Calculated properties

HSE06 on r2SCAN geometries predicts that a Zn atom (bonded to 4 O at 1.95 to 2.07 Å) in low-density amorphous InGaZnO4 (4.75 g/cm³) (defect-free quenched configuration #3) (remark: such values missed their lab check; a learned potential made the glass) has a C_Q (e²qQ/h) of ⁶⁷Zn of 19.1 MHz.